Compound  Symmetry  Functional  Result
PuScSrO6  P-31c, no. 163  r2SCAN+U  average Bader volume per Sr atom 17.9 Å3; average Bader volume per Sc atom 8.6 Å3; average Bader volume per Pu atom 13.1 Å3; average Bader volume per O atom 16.2 Å3
Pd2FeNa3O6  P-1, no. 2  r2SCAN+U  average Bader volume per Na atom 7.6 Å3; average Bader volume per Fe atom 7.9 Å3; average Bader volume per Pd atom 12.8 Å3; average Bader volume per O atom 12.9 Å3
AuCu3Ba4  Pmm2, no. 25  r²SCAN  average Bader volume per Ba atom 34.6 Å3; average Bader volume per Cu atom 30.7 Å3; average Bader volume per Au atom 37.5 Å3
Rb3Nb3O12B2  P31m, no. 157  r²SCAN  average Bader volume per Rb atom 22.2 Å3; average Bader volume per Nb atom 9.1 Å3; average Bader volume per B atom 1.8 Å3; average Bader volume per O atom 14.6 Å3
GaZn2Pt2  P-3m1, no. 164  r²SCAN  average Bader volume per Pt atom 21.0 Å3; average Bader volume per Zn atom 13.3 Å3; average Bader volume per Ga atom 12.2 Å3
Au2MgBa6  Immm, no. 71  r²SCAN  average Bader volume per Ba atom 40.4 Å3; average Bader volume per Mg atom 60.8 Å3; average Bader volume per Au atom 43.6 Å3
OsCsO4  I4_1/a, no. 88  r²SCAN  average Bader volume per Cs atom 36.1 Å3; average Bader volume per Os atom 13.9 Å3; average Bader volume per O atom 19.5 Å3
AgLaBa2  P4mm, no. 99  r²SCAN  average Bader volume per Ba atom 46.0 Å3; average Bader volume per La atom 39.9 Å3; average Bader volume per Ag atom 40.0 Å3
VLi2F6  P4_2/mnm, no. 136  r2SCAN+U  average Bader volume per Li atom 2.9 Å3; average Bader volume per V atom 6.4 Å3; average Bader volume per F atom 13.4 Å3
Heusler Co2MnTi  -  r²SCAN  average Bader volume per Ti atom 9.4 Å3; average Bader volume per Mn atom 11.8 Å3; average Bader volume per Co atom 14.4 Å3
SnSrSe3  P2_1/c, no. 14  r2SCAN+rVV10  average Bader volume per Sr atom 21.0 Å3; average Bader volume per Sn atom 18.1 Å3; average Bader volume per Se atom 34.0 Å3
InMnAgCl6  P4_2nm, no. 102  r2SCAN+U  average Bader volume per Ag atom 19.0 Å3; average Bader volume per Mn atom 11.7 Å3; average Bader volume per In atom 13.9 Å3; average Bader volume per Cl atom 29.2 Å3
ordered La3In0.5Ga0.5  P4/mmm, no. 123  r²SCAN  average Bader volume per La atom 29.3 Å3; average Bader volume per In atom 40.2 Å3; average Bader volume per Ga atom 35.3 Å3
V2B  I4/mcm, no. 140  r²SCAN  average Bader volume per V atom 10.3 Å3; average Bader volume per B atom 10.6 Å3
OsLa2KO6  P2_1/c, no. 14  r²SCAN  average Bader volume per K atom 16.6 Å3; average Bader volume per La atom 19.2 Å3; average Bader volume per Os atom 10.8 Å3; average Bader volume per O atom 14.0 Å3
AgK2AsI6  R3, no. 146  r2SCAN+rVV10  average Bader volume per K atom 24.2 Å3; average Bader volume per Ag atom 25.8 Å3; average Bader volume per As atom 18.8 Å3; average Bader volume per I atom 48.7 Å3